Computed values

With EAM (force field), we obtain for Ti5Ta (#189) an average volume per atom of 17.8 A^3/atom. With r2SCAN, we obtain for Ca4Ir4Ru3Au (P2/m) an average volume per atom of 18.0 A^3/atom. Calculations on Ba5Sb2O2 (#12) with MACE-MPA-0 (machine-learned potential) yield an average volume per atom of 35.0 A^3/atom. With PET-MAD-S 1.6 (machine-learned potential), we obtain for Sc4PSeS2 (#74) an average volume per atom of 18.7 A^3/atom. With PBEsol, we obtain for SrMg5SeS5 (P1) an average volume per atom of 19.4 A^3/atom. With LDA, we obtain for CsRbSnBr6 (#216) an average volume per atom of 31.8 A^3/atom. Calculations on Cu3AgNb4O12 (#1) with SevenNet-0 (machine-learned potential) yield an average volume per atom of 11.8 A^3/atom. With r2SCAN, we obtain for Zr3Pt2NiAl3 (P-62m) an average volume per atom of 17.1 A^3/atom. With PBEsol, we obtain for CaPd4Bi2 (#136) an average volume per atom of 20.2 A^3/atom. With r2SCAN+SOC, we obtain for LaIr2SnSb (#129) an average volume per atom of 21.7 A^3/atom. Calculations on ordered Hf0.5Ti0.5NiSi0.75Ge0.25 (#8) with SevenNet-l3i5 (machine-learned potential) yield an average volume per atom of 15.3 A^3/atom. Calculations on ordered In0.5Ga0.25Al0.25Te (#121) with PET-OMat-S (machine-learned potential) yield an average volume per atom of 31.6 A^3/atom. With r2SCAN, we obtain for cadmium diarsenide (#98) an average volume per atom of 25.5 A^3/atom. With HSE06, we obtain for Sr2CaPbSe4 (#10) an average volume per atom of 29.4 A^3/atom. With MACE-MPA-0 (machine-learned potential), we obtain for Nb2FeNiSn2 (#122) an average volume per atom of 17.7 A^3/atom. Calculations on Y4SnSbSeS (P2/m) with r2SCAN+SOC yield an average volume per atom of 26.4 A^3/atom. With r2SCAN, we obtain for In3TeSeS2 (#2) an average volume per atom of 25.3 A^3/atom. Calculations on FeCo2Ni5 (#65) with MEAM (force field) yield an average volume per atom of 11.1 A^3/atom. With r2SCAN+SOC, we obtain for ordered Sc0.4In0.4Ga0.2N (#12) an average volume per atom of 11.5 A^3/atom. With PBEsol, we obtain for Co4Pt2Cu (R-3m) an average volume per atom of 12.2 A^3/atom. With SCAN+rVV10, we obtain for MgZn2Al3Sb3Te3 (#8) an average volume per atom of 29.4 A^3/atom. With PBEsol, we obtain for TaWAu (#129) an average volume per atom of 16.6 A^3/atom. With rVV10, we obtain for ordered AgBr0.5Cl1.5 (#6) an average volume per atom of 25.3 A^3/atom. Calculations on Bi3Te4 (#65) with MACE-MPA-0 (machine-learned potential) yield an average volume per atom of 37.1 A^3/atom. Calculations on TiMo2Al (#216) with PBEsol yield an average volume per atom of 15.2 A^3/atom. With HSE06, we obtain for Ga5As3Se3 (#25) an average volume per atom of 24.3 A^3/atom. Calculations on Ta4NbSe4 (#87) with r2SCAN yield an average volume per atom of 18.6 A^3/atom. Calculations on Zn2MnNbO6 (#1) with r2SCANh yield an average volume per atom of 10.6 A^3/atom. Calculations on HfZrPt2GaBi (#82) with PBEsol yield an average volume per atom of 20.8 A^3/atom. Calculations on CoNiPt2 (#2) with SevenNet-l3i5 (machine-learned potential) yield an average volume per atom of 13.4 A^3/atom. Calculations on ordered Sn0.5Ge0.5Se0.375S0.125Te0.5 (#8) with rev-vdW-DF2 yield an average volume per atom of 27.3 A^3/atom. Calculations on Fe4PdNi5 (#47) with SevenNet-l3i5 (machine-learned potential) yield an average volume per atom of 11.7 A^3/atom.